interstitial H near the HfO₂/Ga-terminated GaAs(001) interface (2.5 Å into the GaAs from interface 2, the lower cation-terminated (001) face of GaAs against HfO2, bonded to 1 As at charge +1, bonded to 1 Ga at charge -1) was studied in DFT (r2SCAN) (remark: one site in one model; one charge is only metastable; the same calculation in HSE06 missed its lab check), where its defect transition level (+1/0) above E_V of GaAs equals 0.88 eV.

Within hybrid DFT (HSE06), an As vacancy near the interface of pseudomorphic Al0.25Ga0.75As on GaAs(001) (6.4 Å into the GaAs from interface 1, at a site bonded to 4 Ga) (remark: one site in one model; one charge is only metastable; this method missed its lab check) is found to have a defect transition level (+3/+1) above E_V of GaAs of -0.07 eV, a CTL (+3/+1) depth below the GaAs CBM of 1.32 eV, a defect transition level (+3/+1) above E_V of Al₀.₂₅Ga₀.₇₅As of 0.07 eV, a CTL (+3/+1) depth below the Al₀.₂₅Ga₀.₇₅As CBM of 1.50 eV, a defect transition level (+2/+1) above E_V of GaAs of -0.23 eV and a CTL (+2/+1) depth below the GaAs CBM of 1.47 eV.

Within HISS, a regular As-As bond with an added H atom near the Al₂O₃/As-terminated GaAs(001) interface (distance from interface 1 1.0 Å, within GaAs, upper (001) face ending in As and adjoining Al₂O₃) (remark: one site in one model; a metastable level in HSE06; the same calculation in HSE06 missed its lab check) is found to have a defect transition level (0/-1) above E_V of GaAs of 0.36 eV.

an H interstitial near the interface of fully strained In₀.₅Ga₀.₅P on GaAs(001) (5.3 Å into In₀.₅Ga₀.₅P from interface 1, bonded to 1 P in charge state +1 and to 1 Ga in charge state -1) was studied in DFT (r2SCAN) (remark: one site in one model; one charge is only metastable; its depth differs with its charge; the same calculation in HSE06 missed its lab check), where its defect transition level (+1/0) above E_V of GaAs equals 0.93 eV.